{"formula": "stack of two PbSb2Te4 monolayers", "xc": "r2SCAN+rVV10", "normal traction–separation stiffness [GPa/nm]": 30.5, "ks [GPa/nm]": 17.5, "interlayer distance between facing atomic planes [angstrom]": 2.941}
{"formula": "bilayer FeTe", "xc": "r2SCAN+rVV10", "normal traction–separation stiffness [GPa/nm]": 39.7, "ks [GPa/nm]": 27.6, "interlayer distance between facing atomic planes [angstrom]": 3.180}
{"formula": "bilayer Li2WSe4", "xc": "r2SCAN+rVV10", "normal traction–separation stiffness [GPa/nm]": 30.2, "ks [GPa/nm]": 20.2, "interlayer distance between facing atomic planes [angstrom]": 2.345}
{"formula": "stack of two AgBiP2Se6 monolayers", "xc": "r2SCAN+rVV10", "normal traction–separation stiffness [GPa/nm]": 40.9, "ks [GPa/nm]": 18.1, "interlayer distance between facing atomic planes [angstrom]": 3.080}
{"formula": "stack of two GaSiTe3 monolayers", "xc": "r2SCAN+rVV10", "normal traction–separation stiffness [GPa/nm]": 42.5, "ks [GPa/nm]": 11.3, "interlayer distance between facing atomic planes [angstrom]": 3.527}
{"formula": "bilayer FeI2", "xc": "r2SCAN+rVV10", "remark": "this method failed a lab check: normal stiffness", "normal traction–separation stiffness [GPa/nm]": 38.2}
{"formula": "bilayer MgAl2S4", "xc": "r2SCAN+rVV10", "normal traction–separation stiffness [GPa/nm]": 43.3, "ks [GPa/nm]": 12.0, "interlayer distance between facing atomic planes [angstrom]": 3.248}